Simulation summary

Q: What does r2SCAN+rVV10 give for C2/m NbAs2(20-1) on Fm-3m Al(100)?
A: The W$_{sep}$ is 1.86 J m⁻², the shortest interatomic distance across the interface is 2.41 Å and the work function difference (NbAs$_2$ minus Al) is 0.692 eV.

Q: What does r2SCAN+rVV10 give for I-42m Cu2HgGeS4(001) on F-43m GaAs(100)?
A: The W$_{sep}$ is 1.21 J m⁻², the shortest interatomic distance across the interface is 2.34 Å and the interface dipole potential step ΔV is -0.459 eV.

Task: estimate the r2SCAN+rVV10 result for MgBr$_2$ (0001) (P$\bar{3}$m1) covered by YF$_3$ (101) (Pnma).
Answer: W$_{sep}$ 0.216 J m⁻², shortest interatomic distance across the interface 3.05 Å and interface dipole potential step ΔV 0.287 eV

Task: estimate the r2SCAN+rVV10 result for Cu (111) (Fm$\bar{3}$m) covered by Sb (0001) (R$\bar{3}$m).
Answer: W$_{sep}$ 1.41 J m⁻², shortest interatomic distance across the interface 2.66 Å and work function difference (Sb minus Cu) -0.582 eV

Task: estimate the r2SCAN+rVV10 result for Au (111) (Fm$\bar{3}$m) covered by Ag (111) (Fm$\bar{3}$m), fit 2.
Answer: W$_{sep}$ 2.29 J m⁻², shortest interatomic distance across the interface 2.70 Å and work function difference (Ag minus Au) -0.778 eV

Task: estimate the r2SCAN+rVV10 result for InAs (110) (F$\bar{4}$3m) covered by ScNiSb (110) (F$\bar{4}$3m).
Answer: W$_{sep}$ 1.95 J m⁻², shortest interatomic distance across the interface 2.40 Å and interface dipole potential step ΔV -0.217 eV

Q: What does r2SCAN+rVV10 give for F-43m AlSb(100) on P-4m2 AlInAs2(100) [zincblende (110)]?
A: The W$_{sep}$ is 1.31 J m⁻², the shortest interatomic distance across the interface is 2.39 Å and the interface dipole potential step ΔV is 0.789 eV.

Task: estimate the r2SCAN+rVV10 result for ThP (100) (Fm$\bar{3}$m) covered by Al (100) (Fm$\bar{3}$m).
Answer: W$_{sep}$ 1.44 J m⁻², shortest interatomic distance across the interface 2.44 Å and work function difference (Al minus ThP) 1.47 eV

Q: What does r2SCAN+rVV10 give for Zr (10$\bar{1}$0) (P6$_3$/mmc) covered by Li (110) (Im$\bar{3}$m), fit 3?
A: The W$_{sep}$ is 1.85 J m⁻², the shortest interatomic distance across the interface is 3.11 Å and the work function difference (Li minus Zr) is -0.412 eV.

Task: estimate the r2SCAN+rVV10 result for P63/mmc Mg(0001) on P-6m2 NbN(10-10), fit 4.
Answer: W$_{sep}$ 1.83 J m⁻², shortest interatomic distance across the interface 2.06 Å and work function difference (Mg minus NbN) -1.68 eV

Task: estimate the r2SCAN+rVV10 result for KSmS$_2$ (10$\bar{1}$4) (R$\bar{3}$m) covered by AlInAs$_2$ (100) (P$\bar{4}$m2) [zincblende (110)].
Answer: W$_{sep}$ 0.629 J m⁻², shortest interatomic distance across the interface 2.33 Å and interface dipole potential step ΔV 1.63 eV

Task: estimate the r2SCAN+rVV10 result for Ge$_4$As$_2$Te$_7$ (0001) (R$\bar{3}$m) covered by VB (010) (Cmcm) (remark: this method failed a lab check: work of separation).
Answer: W$_{sep}$ 2.89 J m⁻²

Q: What does r2SCAN+rVV10 give for Fe (110)/calcite-structured CaCO$_3$ (10$\bar{1}$4) (remark: this method failed a lab check: a work of adhesion's change between two substrates)?
A: The W$_{sep}$ is 0.810 J m⁻², the work of adhesion (capped at twice the metal surface energy) is 0.814 J m⁻² and the contact angle θ is 136 °.

Task: estimate the r2SCAN+rVV10 result for Fd-3m MgCu2(110) on Pm-3m ThTe(110).
Answer: W$_{sep}$ 2.30 J m⁻², shortest interatomic distance across the interface 2.54 Å and work function difference (MgCu$_2$ minus ThTe) 1.48 eV

Q: What does r2SCAN+rVV10 give for WSe$_2$ (0001) (P6$_3$/mmc) covered by Na$_2$HgO$_2$ (001) (I4/mmm)?
A: The W$_{sep}$ is 0.310 J m⁻², the shortest interatomic distance across the interface is 3.07 Å and the interface dipole potential step ΔV is -0.436 eV.

Task: estimate the r2SCAN+rVV10 result for Ge (100) (Fd$\bar{3}$m) covered by Rb$_2$Se$_3$ (010) (Cmc2$_1$), fit 2.
Answer: W$_{sep}$ 0.679 J m⁻², shortest interatomic distance across the interface 2.56 Å and interface dipole potential step ΔV -2.45 eV

Q: What does r2SCAN+rVV10 give for MgF$_2$ (100) (P4$_2$/mnm) covered by Sr$_4$As$_2$O (101) (I4/mmm)?
A: The W$_{sep}$ is 0.748 J m⁻², the shortest interatomic distance across the interface is 2.40 Å and the interface dipole potential step ΔV is -1.86 eV.

Q: What does r2SCAN+rVV10 give for P4/mmm MnPt(101) on R-3 La4Ti3O12(01-12), fit 2 (remark: this method failed a lab check: work of separation)?
A: The W$_{sep}$ is 1.28 J m⁻².

Q: What does r2SCAN+rVV10 give for F-43m AlSb(110) on P-3m1 CaCd2Sb2(10-11)?
A: The W$_{sep}$ is 0.423 J m⁻², the shortest interatomic distance across the interface is 2.58 Å and the interface dipole potential step ΔV is 0.821 eV.

Task: estimate the r2SCAN+rVV10 result for BaSb$_2$O$_6$ (11$\bar{2}$0) (P$\bar{3}$1m) covered by SnO$_2$ (101) (P4$_2$/mnm).
Answer: W$_{sep}$ 1.38 J m⁻², shortest interatomic distance across the interface 2.04 Å and interface dipole potential step ΔV 1.30 eV

Q: What does r2SCAN+rVV10 give for Sb$_2$S$_3$ (101) (Pnma) covered by MgTe (11$\bar{2}$0) (P6$_3$mc)?
A: The W$_{sep}$ is 0.267 J m⁻², the shortest interatomic distance across the interface is 2.53 Å and the interface dipole potential step ΔV is 0.0599 eV.

Q: What does r2SCAN+rVV10 give for Cu$_2$O (110) (Pn$\bar{3}$m) covered by CoCr$_2$O$_4$ (110) (Fd$\bar{3}$m)?
A: The W$_{sep}$ is 1.55 J m⁻², the shortest interatomic distance across the interface is 1.82 Å and the interface dipole potential step ΔV is 0.281 eV.

Q: What does r2SCAN+rVV10 give for Im-3m Mo(111) on I4/mmm Ba4Sb2O(001) (remark: this method failed a lab check: work of separation)?
A: The W$_{sep}$ is 1.32 J m⁻².

Task: estimate the r2SCAN+rVV10 result for InSe (0001) (P6$_3$/mmc) covered by Hf$_2$S (0001) (P6$_3$/mmc) (remark: this method failed a lab check: work of separation).
Answer: W$_{sep}$ 2.73 J m⁻²

Task: estimate the r2SCAN+rVV10 result for InP (110) (F$\bar{4}$3m) covered by Ca$_2$AsI (10$\bar{1}$4) (R$\bar{3}$m).
Answer: W$_{sep}$ 0.809 J m⁻², shortest interatomic distance across the interface 2.78 Å and interface dipole potential step ΔV -1.39 eV

Task: estimate the r2SCAN+rVV10 result for GeO$_2$ (100) (P4$_2$/mnm) covered by PbSe (100) (Fm$\bar{3}$m).
Answer: W$_{sep}$ 0.444 J m⁻², shortest interatomic distance across the interface 2.74 Å and interface dipole potential step ΔV -0.930 eV

Q: What does r2SCAN+rVV10 give for MoTe$_2$ (0001) (P6$_3$/mmc) covered by WSi$_2$ (110) (I4/mmm), fit 2 (remark: this method failed a lab check: work of separation)?
A: The W$_{sep}$ is 0.860 J m⁻².

Q: What does r2SCAN+rVV10 give for Zr(0001) on Ti2N(101) (anti-rutile structure)?
A: The W$_{sep}$ is 3.86 J m⁻², the work of adhesion (capped at twice the metal surface energy) is 3.86 J m⁻², the contact angle θ is 11.6 ° and the vertical distance across the interface is 1.67 Å.

Q: What does r2SCAN+rVV10 give for LaTaO$_4$ (011) (P2$_1$/c) covered by PbTi$_3$O$_7$ (001) (P2$_1$/m), fit 2?
A: The W$_{sep}$ is 1.34 J m⁻², the shortest interatomic distance across the interface is 1.82 Å and the interface dipole potential step ΔV is 0.227 eV.

Task: estimate the r2SCAN+rVV10 result for LaAlO$_3$ (0001) (R$\bar{3}$c) covered by Tc (0001) (P6$_3$/mmc) (remark: this method failed a lab check: work of separation).
Answer: W$_{sep}$ 1.07 J m⁻²

Task: estimate the r2SCAN+rVV10 result for W$_5$Si$_3$ (100) (I4/mcm) covered by Li (100) (Im$\bar{3}$m).
Answer: W$_{sep}$ 2.22 J m⁻², shortest interatomic distance across the interface 2.44 Å and work function difference (Li minus W$_5$Si$_3$) -1.35 eV

Task: estimate the r2SCAN+rVV10 result for VN (100) (Fm$\bar{3}$m) covered by SrNbO$_3$ (010) (Pnma).
Answer: W$_{sep}$ 2.76 J m⁻², shortest interatomic distance across the interface 2.10 Å and work function difference (SrNbO$_3$ minus VN) -1.64 eV